Relaxed structures from a DFT study of these cases:
- a Si dangling bond (backed by two Si and one Ge) with N in place of the Si near the interface of HfO2/SiO2 on Si0.5Ge0.5(001) strained to Si
- a Si dangling bond (backed by two Si and one Ge) near the interface of HfO2/SiO2 on Si0.5Ge0.5(001) strained to Si

They can include metastable forms and reference structures, such as a clean host or a free molecule. Learned potentials proposed many of the starting structures, and made any amorphous part.

A periodic cell (Ge40H3Hf33NO130Si81, charge -1, net moment 1 μB), relaxed in r2SCAN:
288
Lattice="10.8885 0 0 0 10.8885 0 1.0953 -0.3708 38.3968" pbc="T T T"
O 8.3 8.107 0.037
Si 9.451 9.253 0.148
Si 4.023 3.841 0.172
Si 4.019 9.418 0.238
Si 1.583 1.724 0.272
Si 1.956 7.034 0.251
Si 7.2 6.953 0.35
Si 7.47 1.788 0.437
Si 9.1 3.597 0.444
Si 0.187 8.086 1.448
Si 2.812 0.072 1.499
Ge 5.587 8.206 1.537
Si 8.461 0.022 1.577
Si 5.628 2.725 1.552
Si 3.011 5.468 1.586
Ge 0.059 2.777 1.679
Si 8.29 5.393 1.685
Si 4.232 1.356 2.92
Si 9.743 6.768 2.946
Ge 1.521 9.499 2.894
Ge 1.536 4.175 2.989
Ge 4.303 6.821 3.039
Ge 7.002 9.58 2.953
Ge 9.734 1.299 3.116
Ge 6.91 4.07 3.072
Si 2.896 2.721 4.319
Si 8.366 8.145 4.308
Si 5.564 -0.001 4.352
Si 8.338 2.713 4.427
Si 0.151 5.468 4.419
Si 2.904 8.206 4.363
Ge 5.615 5.462 4.51
Ge 0.235 10.819 4.465
Ge 6.949 1.341 5.767
Ge 1.595 1.387 5.82
Ge 4.169 4.068 5.813
Si 9.702 4.074 5.803
Ge 1.553 6.829 5.765
Ge 7.05 6.85 5.842
Si 4.257 9.524 5.789
Ge 9.651 9.482 5.802
Si 2.947 0.005 7.204
Si 8.314 -0.001 7.176
Ge 5.599 2.724 7.205
Si 11.034 2.709 7.204
Si 8.378 5.425 7.217
Si 2.877 5.483 7.204
Ge 11.06 8.147 7.221
Si 5.589 8.159 7.213
Si 9.655 1.339 8.568
Ge 1.531 4.103 8.584
Ge 6.981 4.096 8.633
Si 4.257 6.763 8.616
Ge 1.568 9.539 8.603
Ge 6.981 9.524 8.595
Ge 4.248 1.377 8.657
Ge 9.686 6.791 8.655
Si 10.978 -0.041 9.933
Si 8.313 2.667 9.998
Si 2.928 2.82 10.016
Si 2.937 8.146 9.985
Si 8.328 8.178 10.026
Ge 5.647 0.011 10.058
Si 5.571 5.399 10.06
Ge 11.064 5.428 10.079
Ge 1.487 1.382 11.189
Ge 9.598 4.055 11.419
Ge 1.599 6.826 11.448
Ge 6.945 6.813 11.41
Ge 4.263 9.501 11.424
Si 9.674 9.519 11.408
Ge 7.013 1.357 11.537
Si 4.291 4.039 11.558
Si 2.817 0.075 12.585
Ge 11.044 2.648 12.71
Si 8.242 5.43 12.827
Si 11.012 8.155 12.777
Si 8.341 -0.101 12.9
Si 3.011 5.543 12.888
Ge 5.693 8.238 12.938
Si 5.533 2.54 13.029
Ge 1.603 4.037 14.025
Ge 1.495 9.631 13.993
Si 9.666 6.784 14.139
Ge 9.69 1.307 14.227
Si 4.135 0.936 14.315
Ge 6.88 4.092 14.325
Ge 4.212 7.022 14.418
Ge 6.969 9.632 14.54
N 4.467 10.361 15.168
Si 10.901 5.192 15.32
Si 2.659 2.419 15.392
Si 3.331 9.108 15.386
Si 0.469 0.225 15.504
Si 8.666 2.998 15.478
Si 5.826 5.822 15.644
Si 8.26 7.854 15.752
O 9.805 4.102 15.946
O 1.462 1.446 15.959
O 7.085 6.768 16.085
H 0.751 5.86 16.416
O 3.127 3.258 16.719
O 8.176 2.221 16.836
O 2.622 8.937 16.907
O 11.17 10.289 16.921
O 5.131 5.443 17.074
O 8.992 8.06 17.23
Si 1.351 9.423 17.801
Si 7.895 2.739 18.332
Si 2.643 3.356 18.253
O 6.517 3.585 18.267
O 10.099 5.901 18.323
O 1.119 3.957 18.373
O 11.361 8.201 18.431
Si 5.335 4.669 18.456
Si 9.898 7.503 18.457
O 9.274 3.468 18.829
O 2.73 1.888 18.906
Si 10.563 4.478 18.949
O 3.854 4.203 18.96
O 1.943 10.261 19.064
O 7.497 1.524 19.302
O 5.947 5.602 19.641
Si 2.095 0.769 19.855
O 9.139 7.778 19.913
O 0.609 1.333 20.237
O 6.712 10.094 20.31
O 10.793 4.715 20.532
Si 7.579 0.568 20.579
O 9.173 0.273 20.783
Si 6.418 5.197 21.133
O 2.96 0.593 21.213
Si 10.433 1.058 21.389
O 7.871 4.555 21.408
Si 9.267 8.004 21.512
Hf 6.045 8.81 21.619
O 5.329 4.156 21.777
O 6.41 6.667 21.846
O 10.412 8.975 21.931
O 7.119 1.231 21.975
O 3.303 5.772 21.993
Hf 9.772 4.484 22.128
O 10.064 2.433 22.248
O 4.193 8.25 22.225
O 7.909 8.567 22.333
O 9.379 6.593 22.376
O 2.884 3.161 22.504
Si 3.931 4.377 22.522
O 1.594 7.708 22.487
O 11.095 0.303 22.668
Si 3.059 7.198 22.699
O 5.457 10.279 22.899
Hf 3.179 1.05 23.112
O 11.336 4.831 23.469
Hf 0.738 9.252 23.455
Hf 7.634 6.644 23.632
O 2.633 9.97 23.622
Hf 6.619 0.865 23.855
O 4.941 1.967 23.906
O 1.629 1.83 24.072
O 6.517 5.023 24.146
O 3.884 4.613 24.181
Hf 10.474 1.557 24.283
O 8.447 1.993 24.341
O 8.904 4.882 24.27
O 3.393 7.217 24.376
O 5.933 7.626 24.367
Hf 4.49 9.201 24.441
Hf 1.887 3.844 24.498
O 11.505 7.843 24.99
Hf 10.473 6.046 25.052
O 8.771 7.465 25.101
O 10.675 10.616 25.06
O 6.261 10.161 25.218
Hf 7.55 3.623 25.334
Hf 5.088 5.94 25.306
O 3.757 0.354 25.39
O 11.036 3.093 25.586
O 1.422 5.495 25.792
O 6.619 1.686 25.873
Hf 4.583 2.212 26.043
O 2.757 3.025 26.227
O 5.634 4.027 26.257
Hf 2.202 7.331 26.333
O 3.76 8.786 26.351
O 6.741 6.287 26.652
O 3.805 6.036 26.832
O 8.644 9.78 26.845
O 9.827 6.007 26.927
Hf 6.861 -0.231 27.079
Hf 8.34 7.596 27.097
Hf 10.564 10.43 27.111
O 1.496 0.786 27.173
O 8.039 3.769 27.23
O 1.324 9.132 27.194
Hf 3.064 10.486 27.225
O 9.964 1.462 27.358
Hf 0.979 2.726 27.478
O 4.733 0.903 27.68
O 6.532 8.832 27.881
Hf 6.549 4.925 28.212
O 10.015 7.956 28.34
O 1.987 6.915 28.395
O 7.307 1.144 28.516
O 10.43 3.925 28.524
O 2.278 3.802 28.642
Hf 8.917 2.507 28.701
O 4.943 3.679 28.776
Hf 3.419 5.481 28.814
O 8.063 6.182 28.87
Hf 9.994 5.866 29.071
O 5.264 6.398 29.171
O 2.811 9.732 29.193
O 10.659 10.343 29.197
Hf 0.873 8.521 29.302
Hf 5.637 1.891 29.527
O 0.961 1.877 29.668
O 7.336 3.477 29.726
Hf 5.801 8.337 29.708
O 5.452 10.498 29.987
O 3.766 1.518 30.216
O 11.106 6.944 30.435
Hf 2.393 2.979 30.521
O 9.317 1.89 30.595
O 2.945 5.121 30.701
O 7.415 8.205 30.688
Hf 3.648 10.374 30.844
Hf 10.936 0.498 30.907
O 9.57 4.676 31.055
O 4.44 8.479 31.209
O 0.948 9.368 31.212
O 5.881 2.52 31.562
Hf 7.963 3.252 31.718
O 1.981 0.863 31.919
O 1.087 3.697 31.968
Si 10.607 4.509 32.274
Si 7.742 8.405 32.257
O 3.53 3.386 32.392
O 7.106 4.935 32.394
O 9.202 7.843 32.52
Hf 11.195 7.877 32.471
O 9.912 0.098 32.595
O 2.423 7.221 32.579
O 7.494 9.954 32.624
Si 4.862 2.61 32.839
Hf 2.543 5.191 32.779
O 7.833 1.706 32.938
O 11.264 5.819 32.941
O 3.243 9.843 33.018
O 6.531 7.595 33.076
Si 8.437 0.249 33.238
O 4.293 1.121 33.197
Si 2.779 0.481 33.309
O 4.754 5.949 33.255
Hf 4.084 7.957 33.282
O 9.787 3.584 33.367
Si 6.403 5.941 33.411
O 5.462 3.327 34.175
O 11.212 8.726 34.26
O 1.946 0.778 34.621
O 2.471 5.198 34.737
O 7.207 5.84 34.825
O 8.285 0.066 34.859
Si 10.003 3.431 35.035
O 3.444 7.611 35.135
O 11.528 2.877 35.374
O 3.504 2.538 35.638
O 8.8 2.51 35.557
O 9.666 4.915 35.561
O 9.278 7.464 35.561
Si 5.131 2.797 35.704
Si 10.775 8.136 35.694
O 6.211 1.562 35.819
Si 1.975 1.95 35.757
Si 8.512 6.052 35.786
Si 2.467 6.447 35.765
Si 7.824 1.24 35.872
O 11.845 6.972 36.032
O 10.836 9.204 36.945
O 5.462 3.784 36.958
O 1.881 1.244 37.208
O 2.881 5.873 37.225
O 7.905 5.948 37.285
O 8.155 0.778 37.37
H 5.717 9.595 37.388
H 10.659 3.631 37.498
O 3.995 7.927 38.206
O 3.929 2.361 38.386

A periodic cell (Ge40H3Hf33NO130Si81), relaxed in r2SCAN:
288
Lattice="10.8885 0 0 0 10.8885 0 1.0953 -0.3708 38.3968" pbc="T T T"
O 2.82 2.733 0.014
O 8.283 8.111 0.06
Si 4.013 3.839 0.176
Si 1.944 7.028 0.248
Si 9.44 9.251 0.152
Si 4.005 9.416 0.238
Si 1.57 1.721 0.272
Si 7.189 6.948 0.35
Si 7.46 1.786 0.434
Si 9.088 3.595 0.445
Si 0.174 8.078 1.45
Si 2.8 0.07 1.502
Ge 5.571 8.199 1.534
Si 8.445 0.02 1.581
Si 5.617 2.719 1.555
Si 2.997 5.465 1.589
Ge 10.931 2.77 1.681
Si 8.276 5.388 1.689
Si 4.218 1.352 2.923
Si 9.727 6.765 2.949
Ge 1.507 9.495 2.893
Ge 1.517 4.171 2.987
Ge 4.286 6.82 3.039
Ge 6.978 9.576 2.951
Ge 9.717 1.297 3.119
Ge 6.896 4.065 3.074
Si 2.877 2.716 4.315
Si 8.344 8.144 4.303
Si 5.541 -0.009 4.359
Si 8.322 2.711 4.431
Si 0.132 5.462 4.42
Si 2.889 8.204 4.365
Ge 5.598 5.458 4.506
Ge 0.219 10.814 4.461
Ge 6.937 1.33 5.766
Ge 1.573 1.385 5.818
Ge 4.151 4.061 5.806
Si 9.683 4.072 5.809
Ge 1.536 6.824 5.761
Ge 7.028 6.849 5.837
Si 4.228 9.523 5.804
Ge 9.631 9.479 5.795
Si 2.903 -0.001 7.218
Si 8.308 -0.002 7.179
Ge 5.576 2.708 7.191
Si 11.017 2.704 7.205
Si 8.354 5.427 7.215
Si 2.86 5.475 7.195
Ge 11.032 8.138 7.209
Si 5.574 8.157 7.214
Si 9.642 1.34 8.581
Ge 4.223 1.371 8.649
Ge 1.513 4.101 8.579
Ge 6.954 4.085 8.612
Si 4.23 6.76 8.605
Ge 1.5 9.536 8.616
Ge 6.978 9.518 8.592
Ge 9.67 6.787 8.655
Ge 5.633 0.005 10.038
Si 10.924 -0.044 9.988
Si 8.302 2.686 9.988
Si 2.907 2.816 10.008
Si 5.543 5.381 10.033
Si 2.885 8.134 9.959
Si 8.326 8.179 10.034
Ge 11.042 5.418 10.077
Ge 1.48 1.38 11.199
Ge 9.594 4.047 11.436
Ge 1.557 6.829 11.448
Ge 6.964 6.751 11.361
Ge 4.237 9.476 11.366
Ge 6.982 1.383 11.502
Si 4.255 4.053 11.544
Si 9.599 9.522 11.497
Si 2.854 0.074 12.56
Ge 11.016 2.613 12.723
Si 8.248 5.434 12.841
Ge 5.614 8.109 12.816
Si 11.016 8.173 12.816
Si 2.947 5.519 12.881
Si 8.2 -0.059 12.967
Si 5.548 2.592 12.991
Ge 1.573 4.007 14.041
Ge 1.568 9.651 13.996
Si 4.227 0.945 14.248
Si 9.629 6.832 14.167
Ge 9.669 1.271 14.259
Ge 6.898 4.084 14.341
Ge 4.211 6.948 14.402
Ge 6.652 9.555 14.484
N 4.766 10.267 14.984
Si 10.88 5.206 15.343
Si 3.45 9.081 15.334
Si 2.692 2.391 15.402
Si 0.494 0.203 15.501
Si 8.672 2.98 15.507
Si 5.816 5.777 15.674
Si 8.182 7.873 15.826
O 1.487 1.423 15.942
O 9.793 4.106 15.953
O 7.068 6.729 16.135
H 0.757 5.871 16.42
O 3.148 3.229 16.722
O 8.179 2.196 16.851
O 2.749 9.045 16.865
O 11.219 10.262 16.906
O 5.089 5.421 17.084
O 8.99 8.068 17.25
Si 1.426 9.417 17.778
O 6.52 3.583 18.23
Si 7.896 2.736 18.349
Si 2.645 3.328 18.262
O 10.12 5.895 18.302
O 0.55 8.154 18.33
O 1.124 3.938 18.355
Si 5.331 4.649 18.473
Si 9.951 7.499 18.45
O 9.279 3.471 18.814
O 2.727 1.849 18.884
O 3.855 4.168 18.971
Si 10.574 4.473 18.952
O 1.977 10.23 19.065
O 7.487 1.532 19.319
O 5.955 5.584 19.639
Si 2.111 0.743 19.869
O 9.221 7.797 19.9
O 0.62 1.296 20.23
O 6.714 10.094 20.311
O 10.809 4.714 20.525
Si 7.583 0.565 20.594
O 9.18 0.273 20.772
Si 6.437 5.196 21.139
O 2.981 0.584 21.217
Si 10.441 1.049 21.392
O 7.891 4.551 21.392
Si 9.302 8.011 21.511
Hf 6.057 8.817 21.641
O 5.347 4.156 21.78
O 6.435 6.672 21.834
O 10.445 8.983 21.927
O 7.134 1.228 21.989
O 3.321 5.772 21.992
Hf 9.79 4.483 22.136
O 10.079 2.434 22.234
O 4.202 8.25 22.2
O 7.939 8.572 22.317
O 9.398 6.593 22.36
O 2.908 3.157 22.504
Si 3.949 4.378 22.527
O 1.608 7.704 22.494
O 11.1 0.303 22.675
Si 3.076 7.2 22.697
O 5.462 10.289 22.911
Hf 3.203 1.052 23.126
O 11.355 4.828 23.466
Hf 0.758 9.253 23.466
Hf 7.658 6.653 23.63
O 2.65 9.969 23.624
Hf 6.635 0.868 23.875
O 4.959 1.975 23.918
O 1.646 1.829 24.071
O 6.537 5.035 24.14
O 3.9 4.618 24.183
Hf 10.49 1.558 24.291
O 8.464 1.999 24.341
O 8.924 4.886 24.257
O 5.954 7.64 24.347
O 3.417 7.226 24.373
Hf 1.906 3.844 24.503
Hf 4.503 9.209 24.456
O 11.522 7.842 24.996
Hf 10.492 6.045 25.058
O 8.792 7.466 25.098
O 10.693 10.618 25.065
O 6.275 10.165 25.229
Hf 7.565 3.629 25.334
Hf 5.107 5.949 25.303
O 3.772 0.358 25.39
O 11.053 3.096 25.587
O 1.441 5.496 25.792
O 6.638 1.691 25.881
Hf 4.601 2.219 26.057
O 2.773 3.026 26.23
O 5.651 4.034 26.247
Hf 2.219 7.331 26.34
O 3.777 8.789 26.359
O 6.756 6.294 26.647
O 3.823 6.039 26.831
O 8.659 9.781 26.847
O 9.841 6.006 26.928
Hf 6.875 -0.232 27.092
Hf 8.356 7.599 27.099
Hf 10.578 10.432 27.118
O 1.509 0.789 27.177
O 8.054 3.773 27.229
O 1.339 9.133 27.198
Hf 3.076 10.489 27.233
O 9.976 1.466 27.36
Hf 0.99 2.727 27.483
O 4.748 0.901 27.683
O 6.551 8.828 27.887
Hf 6.562 4.928 28.209
O 10.03 7.955 28.341
O 2.001 6.914 28.398
O 7.321 1.145 28.524
O 10.442 3.928 28.528
O 2.292 3.799 28.645
Hf 8.929 2.509 28.705
O 4.957 3.673 28.76
Hf 3.432 5.478 28.814
O 8.075 6.186 28.867
Hf 10.005 5.867 29.075
O 5.277 6.394 29.172
O 2.821 9.733 29.198
O 10.67 10.343 29.2
Hf 0.885 8.522 29.307
Hf 5.648 1.893 29.53
O 0.968 1.877 29.671
O 7.345 3.481 29.727
Hf 5.813 8.333 29.713
O 5.463 10.494 29.987
O 3.778 1.519 30.22
O 11.116 6.946 30.44
Hf 2.401 2.977 30.525
O 9.325 1.893 30.599
O 2.96 5.119 30.703
O 7.425 8.198 30.695
Hf 3.662 10.374 30.847
Hf 10.944 0.499 30.911
O 9.575 4.679 31.059
O 4.451 8.478 31.214
O 0.955 9.37 31.217
O 5.888 2.524 31.566
Hf 7.969 3.254 31.719
O 1.989 0.867 31.922
O 1.093 3.702 31.969
Si 10.613 4.513 32.277
Si 7.748 8.406 32.264
O 3.534 3.386 32.399
O 7.112 4.936 32.4
O 9.208 7.845 32.532
Hf 11.199 7.879 32.473
O 9.918 0.099 32.599
O 2.429 7.223 32.583
O 7.498 9.956 32.625
Si 4.868 2.612 32.842
Hf 2.549 5.194 32.778
O 7.84 1.71 32.944
O 11.269 5.822 32.947
O 3.252 9.845 33.021
O 6.536 7.596 33.083
Si 8.442 0.25 33.238
O 4.3 1.124 33.206
Si 2.786 0.483 33.311
O 4.757 5.95 33.259
Hf 4.09 7.958 33.284
O 9.794 3.586 33.37
Si 6.406 5.943 33.414
O 5.463 3.329 34.182
O 11.219 8.724 34.269
O 1.952 0.779 34.624
O 2.471 5.196 34.739
O 7.208 5.838 34.831
O 8.288 0.066 34.861
Si 10.005 3.431 35.035
O 3.449 7.609 35.142
O 11.528 2.877 35.385
O 8.805 2.51 35.567
O 9.669 4.913 35.57
O 9.281 7.462 35.576
O 3.505 2.536 35.654
Si 5.131 2.796 35.706
Si 10.779 8.133 35.699
O 6.213 1.564 35.827
Si 1.975 1.95 35.757
Si 8.514 6.049 35.787
Si 2.47 6.446 35.763
Si 7.826 1.24 35.869
O 11.851 6.974 36.05
O 5.457 3.778 36.97
O 10.829 9.2 36.956
O 1.875 1.242 37.211
O 2.882 5.866 37.228
O 7.904 5.942 37.289
O 8.151 0.775 37.372
H 5.705 9.595 37.392
H 10.657 3.637 37.506
O 3.975 7.931 38.219

A periodic cell (Ge40H3Hf33NO130Si81), relaxed in HSE06:
288
Lattice="10.8885 0 0 0 10.8885 0 1.0953 -0.3708 38.3968" pbc="T T T"
O 2.821 2.723 0.035
O 8.286 8.105 0.083
Si 4.008 3.83 0.187
Si 9.438 9.245 0.162
Si 3.999 9.419 0.246
Si 1.573 1.711 0.283
Si 1.94 7.032 0.252
Si 7.187 6.948 0.359
Si 7.451 1.783 0.45
Si 9.075 3.589 0.464
Si 2.799 0.069 1.514
Si 0.171 8.074 1.457
Ge 5.565 8.198 1.538
Si 8.44 0.014 1.586
Si 5.611 2.715 1.568
Si 2.99 5.463 1.588
Ge 10.925 2.765 1.684
Si 8.27 5.387 1.698
Si 4.214 1.35 2.933
Ge 1.503 9.492 2.898
Ge 1.511 4.17 2.987
Ge 4.281 6.816 3.041
Si 9.724 6.762 2.953
Ge 6.972 9.575 2.955
Ge 9.712 1.293 3.122
Ge 6.89 4.065 3.081
Si 2.871 2.716 4.315
Si 8.34 8.141 4.303
Si 5.535 -0.012 4.364
Si 8.319 2.71 4.431
Si 0.126 5.458 4.422
Si 2.886 8.203 4.367
Ge 5.591 5.457 4.511
Ge 0.215 10.81 4.465
Ge 6.933 1.329 5.765
Ge 1.567 1.385 5.82
Ge 4.142 4.061 5.808
Si 9.677 4.071 5.81
Ge 1.532 6.823 5.759
Ge 7.024 6.85 5.839
Si 4.222 9.522 5.806
Ge 9.624 9.477 5.796
Si 2.898 -0.002 7.217
Si 8.304 0 7.178
Ge 5.571 2.706 7.189
Si 11.009 2.705 7.205
Si 8.35 5.426 7.214
Si 2.854 5.477 7.195
Ge 11.026 8.136 7.207
Si 5.567 8.157 7.213
Si 9.637 1.341 8.579
Ge 4.216 1.372 8.649
Ge 1.507 4.103 8.577
Ge 6.948 4.084 8.61
Si 4.225 6.761 8.602
Ge 1.492 9.537 8.614
Ge 6.974 9.519 8.588
Ge 9.665 6.786 8.655
Ge 5.63 0.006 10.034
Si 10.915 -0.043 9.985
Si 8.298 2.687 9.985
Si 2.903 2.821 10.003
Si 5.535 5.38 10.026
Si 2.879 8.134 9.953
Si 8.322 8.182 10.029
Ge 11.037 5.418 10.077
Ge 1.474 1.383 11.191
Ge 6.958 6.753 11.349
Ge 9.587 4.049 11.434
Ge 1.551 6.834 11.445
Ge 4.231 9.477 11.36
Ge 6.975 1.387 11.499
Si 4.248 4.056 11.539
Si 9.59 9.526 11.494
Si 2.855 0.08 12.551
Ge 11.009 2.611 12.718
Si 8.242 5.441 12.832
Ge 5.608 8.105 12.804
Si 11.007 8.179 12.809
Si 2.946 5.524 12.873
Si 8.19 -0.058 12.962
Si 5.538 2.598 12.984
Ge 1.571 4.01 14.028
Ge 1.57 9.653 13.983
Si 4.227 0.945 14.238
Si 9.617 6.841 14.159
Ge 9.663 1.268 14.253
Ge 6.89 4.092 14.326
Ge 4.208 6.95 14.397
Ge 6.639 9.554 14.472
N 4.78 10.272 14.973
Si 10.869 5.21 15.322
Si 3.459 9.089 15.318
Si 2.69 2.392 15.39
Si 0.497 0.206 15.487
Si 8.662 2.985 15.49
Si 5.818 5.783 15.67
Si 8.173 7.884 15.82
O 1.48 1.432 15.918
O 9.779 4.112 15.921
O 7.06 6.743 16.127
H 0.736 5.869 16.406
O 3.136 3.228 16.713
O 8.164 2.211 16.835
O 2.757 9.051 16.848
O 11.231 10.269 16.892
O 5.099 5.417 17.078
O 8.988 8.078 17.24
Si 1.437 9.425 17.76
Si 2.633 3.338 18.249
O 6.507 3.572 18.239
Si 7.892 2.742 18.335
O 1.118 3.956 18.346
O 10.127 5.914 18.297
O 0.554 8.168 18.31
Si 9.956 7.516 18.438
Si 5.327 4.646 18.468
O 9.268 3.494 18.785
O 2.706 1.865 18.879
Si 10.567 4.486 18.939
O 3.846 4.175 18.953
O 1.99 10.238 19.044
O 7.51 1.532 19.305
O 5.947 5.577 19.636
Si 2.104 0.747 19.855
O 9.239 7.816 19.892
O 0.608 1.275 20.221
O 6.708 10.102 20.295
O 10.787 4.708 20.513
Si 7.579 0.567 20.583
O 9.171 0.271 20.78
Si 6.423 5.198 21.138
O 2.974 0.6 21.201
Si 10.436 1.045 21.388
O 7.873 4.557 21.403
Si 9.298 8.009 21.504
Hf 6.051 8.817 21.618
O 5.331 4.168 21.781
O 6.418 6.674 21.828
O 7.121 1.23 21.972
O 3.31 5.785 22
O 10.428 8.976 21.958
Hf 9.778 4.484 22.13
O 10.078 2.431 22.226
O 4.205 8.256 22.2
O 9.385 6.589 22.343
O 7.927 8.56 22.293
O 2.899 3.175 22.509
Si 3.938 4.393 22.531
O 1.613 7.724 22.493
O 11.096 0.305 22.671
Si 3.076 7.215 22.7
O 5.485 10.272 22.908
Hf 3.184 1.064 23.11
O 11.333 4.826 23.467
Hf 0.761 9.263 23.471
Hf 7.647 6.655 23.62
O 2.658 9.984 23.615
Hf 6.631 0.873 23.859
O 4.941 1.958 23.904
O 1.635 1.845 24.056
O 6.531 5.041 24.149
O 3.894 4.628 24.183
Hf 10.487 1.57 24.28
O 8.457 2.009 24.334
O 8.913 4.894 24.25
O 3.416 7.238 24.372
O 5.95 7.637 24.355
Hf 1.897 3.855 24.506
Hf 4.506 9.216 24.454
O 11.518 7.851 24.996
Hf 10.482 6.054 25.051
O 8.784 7.46 25.09
O 10.695 10.637 25.066
O 6.272 10.18 25.229
Hf 7.556 3.637 25.338
Hf 5.105 5.95 25.312
O 3.764 0.36 25.401
O 11.053 3.094 25.587
O 1.431 5.508 25.78
O 6.627 1.706 25.858
Hf 4.591 2.215 26.04
O 2.765 3.03 26.221
O 5.643 4.038 26.252
Hf 2.215 7.338 26.34
O 3.766 8.798 26.354
O 6.75 6.297 26.654
O 3.813 6.049 26.833
O 8.664 9.784 26.844
O 9.834 6.015 26.923
Hf 6.882 -0.225 27.088
Hf 8.357 7.599 27.097
Hf 10.582 10.447 27.118
O 1.51 0.793 27.186
O 8.04 3.776 27.235
O 1.338 9.142 27.203
Hf 3.074 10.492 27.241
O 9.981 1.476 27.372
Hf 0.987 2.73 27.486
O 4.747 0.919 27.678
O 6.56 8.844 27.892
Hf 6.561 4.938 28.217
O 10.03 7.949 28.341
O 1.995 6.917 28.394
O 7.313 1.16 28.513
O 10.437 3.935 28.528
O 2.291 3.799 28.646
Hf 8.924 2.519 28.709
O 4.959 3.696 28.783
Hf 3.43 5.482 28.816
O 8.076 6.193 28.866
Hf 10.006 5.877 29.07
O 5.268 6.412 29.172
O 2.822 9.735 29.206
O 10.671 10.343 29.196
Hf 0.882 8.526 29.306
Hf 5.644 1.901 29.528
O 0.965 1.884 29.685
O 7.343 3.482 29.735
Hf 5.816 8.348 29.716
O 5.457 10.503 29.977
O 3.779 1.527 30.224
O 11.111 6.951 30.438
Hf 2.4 2.984 30.528
O 9.313 1.887 30.595
O 2.945 5.119 30.699
O 7.423 8.219 30.704
Hf 10.937 0.499 30.91
Hf 3.665 10.385 30.851
O 9.583 4.662 31.082
O 4.464 8.499 31.225
O 0.939 9.37 31.215
O 5.894 2.516 31.574
Hf 7.971 3.253 31.726
O 1.989 0.86 31.924
O 1.107 3.703 31.984
Si 10.625 4.506 32.294
Si 7.756 8.415 32.269
O 3.548 3.399 32.389
O 7.117 4.932 32.419
O 9.214 7.853 32.528
Hf 11.201 7.878 32.475
O 9.921 0.107 32.602
O 2.44 7.229 32.586
O 7.509 9.96 32.643
Si 4.868 2.613 32.843
Hf 2.559 5.201 32.779
O 11.283 5.823 32.941
O 7.855 1.714 32.954
O 3.257 9.852 33.023
O 6.551 7.6 33.088
Si 8.452 0.256 33.249
O 4.29 1.131 33.202
Si 2.783 0.484 33.314
O 4.773 5.965 33.268
Hf 4.099 7.965 33.289
O 9.821 3.587 33.399
Si 6.42 5.951 33.423
O 5.453 3.32 34.19
O 11.212 8.716 34.275
O 1.952 0.784 34.625
O 2.481 5.214 34.739
O 7.218 5.848 34.84
O 8.299 0.071 34.87
Si 10.02 3.428 35.06
O 3.461 7.621 35.145
O 11.54 2.874 35.419
O 8.823 2.502 35.583
O 9.668 4.905 35.594
O 9.293 7.452 35.592
O 3.511 2.521 35.67
Si 5.134 2.785 35.714
Si 10.786 8.131 35.708
O 6.225 1.565 35.827
Si 1.982 1.938 35.772
Si 8.52 6.048 35.801
Si 2.483 6.459 35.764
Si 7.836 1.242 35.879
O 11.867 6.986 36.055
O 5.456 3.76 36.983
O 10.829 9.191 36.969
O 1.89 1.221 37.219
O 2.891 5.88 37.228
O 7.903 5.948 37.298
O 8.145 0.783 37.385
H 5.692 9.598 37.398
H 10.631 3.629 37.522
O 3.962 7.941 38.24
